First-principles data

Ba₃V₂S₈ (R3̄m, rhombohedral); DD-r2SCANH with spin-orbit coupling; DD-r²SCANH direct–fundamental gap difference Eg,dir − Eg: 0.23 eV
In2Si2O7 (C2/m); DD-r2SCANH with spin-orbit coupling; DD-r²SCANH direct–fundamental gap difference Eg,dir − Eg: 0.12 eV
Cd₃BeTe₄ (I4̄2m, tetragonal); DD-r2SCANH with spin-orbit coupling; DD-r²SCANH direct–fundamental gap difference Eg,dir − Eg: 0.00 eV
chalcopyrite CuBS₂; DD-r2SCANH with spin-orbit coupling; DD-r²SCANH direct–fundamental gap difference Eg,dir − Eg: 0.00 eV
Zn₂BeO₃ (Cmc2₁, orthorhombic); DD-r2SCANH with spin-orbit coupling; DD-r²SCANH direct–fundamental gap difference Eg,dir − Eg: 0.00 eV
Bi12SiO20 (I23); DD-r2SCANH with spin-orbit coupling; DD-r²SCANH direct–fundamental gap difference Eg,dir − Eg: 0.26 eV
xenotime-type DyAsO₄; DD-r2SCANH (remark: 4f levels left out); DD-r²SCANH direct–fundamental gap difference Eg,dir − Eg: 0.00 eV
KMgBi (P4/nmm, tetragonal); DD-r2SCANH with spin-orbit coupling; DD-r²SCANH direct–fundamental gap difference Eg,dir − Eg: 0.00 eV
ordered SnSe₀.₅S₀.₅ (Pmc2₁, orthorhombic); DD-r2SCANH with spin-orbit coupling; DD-r²SCANH direct–fundamental gap difference Eg,dir − Eg: 0.47 eV
ScSe2 (C2/m); DD-r2SCANH with spin-orbit coupling; DD-r²SCANH direct–fundamental gap difference Eg,dir − Eg: 0.73 eV
LaCO (C2/m, monoclinic); DD-r2SCANH with spin-orbit coupling; DD-r²SCANH direct–fundamental gap difference Eg,dir − Eg: 0.00 eV
SrNH (Pnma); DD-r2SCANH with spin-orbit coupling; DD-r²SCANH direct–fundamental gap difference Eg,dir − Eg: 0.03 eV
K₂PbCl₄ (Pbam, orthorhombic); DD-r2SCANH with spin-orbit coupling; DD-r²SCANH direct–fundamental gap difference Eg,dir − Eg: 0.41 eV
ordered In₀.₅Al₀.₅N (Pmc2₁, orthorhombic); DD-r2SCANH with spin-orbit coupling; DD-r²SCANH direct–fundamental gap difference Eg,dir − Eg: 0.00 eV
TlAlSe₂ (I4/mcm, tetragonal); DD-r2SCANH with spin-orbit coupling; DD-r²SCANH direct–fundamental gap difference Eg,dir − Eg: 0.06 eV
Ca₄ZrN₄ (P1̄, triclinic); DD-r2SCANH with spin-orbit coupling; DD-r²SCANH direct–fundamental gap difference Eg,dir − Eg: 0.09 eV